Calculated properties

- Tl$_{2}$ReCl$_{6}$ (111) surface [Fm$\bar{3}$m, no. 225], 22.5 Å thick: PBEsol (remark: not the ground state) electron affinity 4.93 eV
- CsCdBiBr$_{6}$ (11$\bar{2}$0) surface [P312, no. 149], 10.9 Å thick: PBEsol electron affinity 3.72 eV
- GaAl$_{4}$PAs$_{4}$ (010) surface [Cm, no. 8], 8.0 Å thick: GAM electron affinity 3.70 eV
- Li$_{3}$As (0001) surface [P6$_{3}$/mmc, no. 194], 3.9 Å thick: rev-vdW-DF2 electron affinity 2.22 eV
- Ga$_{2}$Al$_{3}$As$_{3}$Sb$_{2}$ (100) surface [Imm2, no. 44], 8.3 Å thick: HSE06 electron affinity 3.92 eV
- FeSeO$_{4}$ (100) surface [Pmn2$_{1}$, no. 31], 11.9 Å thick: HSE06 (remark: not the ground state) electron affinity 4.17 eV
- Cd$_{4}$S$_{3}$Se (110) surface [Pmn2$_{1}$, no. 31], 10.9 Å thick: vdW-DF2 electron affinity 4.87 eV
- Cu2InAlS2Se2 [C2], (100) surface, 5.5 Å film: HSE06 electron affinity 3.33 eV
- CaAl$_{2}$O$_{4}$ (010) surface [P2$_{1}$/m, no. 11], 7.5 Å thick: HSE06 electron affinity 1.05 eV
- Cs2AuCuSe2 [C2/m], (010) surface, 5.4 Å film: PBEsol electron affinity 0.87 eV
- KBaSb [F-43m], (110) surface, 14.4 Å film: HISS electron affinity 2.02 eV
- TaMoReSe6, Br substituting for Se (next to 1 Mo and 2 Re) in a sheet, 1 in 18: r2SCAN+D3(BJ) (remark: doubtful) electron affinity 4.11 eV
- CdHg$_{4}$Se$_{2}$Te$_{3}$ (100) surface [I$\bar{4}$m2, no. 119], 4.5 Å thick: HSE06 electron affinity 3.84 eV
- CsRbTlSb (010) surface [Imm2, no. 44], 6.2 Å thick: r2SCAN+SOC electron affinity 0.97 eV
- Ca3Zn2As4 [C2/m], (010) surface, 8.2 Å film: MS-B86bl electron affinity 3.35 eV
- BiTe$_{2}$Br$_{4}$ [P$\bar{1}$, no. 2], 2D form, N = 2 layers: HSE06+D3 electron affinity 5.57 eV
- GeTe$_{2}$ (001) surface [C2/c, no. 15], 14.4 Å thick: HSE06 (remark: doubtful: this k-mesh is coarse for a metal) electron affinity 4.73 eV
- Cd$_{2}$HgSeTe$_{2}$ (010) surface [Cm, no. 8], 4.5 Å thick: PBEsol electron affinity 3.65 eV
- SrCaMgP2, (110) film, about 8 Å thick (on the ordered crystal's own axes), with Hg for the outermost Ca: PBEsol electron affinity 3.06 eV
- RbAg$_{2}$Cl$_{3}$, (010)-oriented film, approximately 8 Å thick, indexed in the unit cell of the ordered structure: r2SCAN electron affinity 3.05 eV
- BeHg$_{2}$Te$_{3}$ (100) surface [Cmc2$_{1}$, no. 36], 19.6 Å thick: HISS electron affinity 3.70 eV
- orthorhombic YbCoO$_{3}$ (100) surface, 10.8 Å thick: HSE06 (remark: 4f levels left out) electron affinity 4.09 eV
- HfSn$_{4}$S$_{9}$Se [Cm, no. 8], 2D form, N = 2 layers: LDA electron affinity 5.76 eV
- NaScGe2O6 [C2/c], (001) surface, 10.7 Å film: r2SCAN electron affinity 3.88 eV